{"formula": "CaH2O2", "case": "isolated sheet, under an in-plane biaxial strain of +0.75%", "xc": "DFT (PBE)", "elastic strain energy [meV/atom]": 0.233, "average in-plane stress (tensile positive) [N/m]": 0.451}
{"formula": "La3ScO6 (lanthanum scandium oxide)", "sg": "R-3", "case": "ε_biax = -1.5% in the (11-20) plane", "xc": "DFT (PBE)", "elastic strain energy [meV/atom]": 4.588, "mean in-plane stress σ∥ (positive = tensile) [GPa]": -2.865}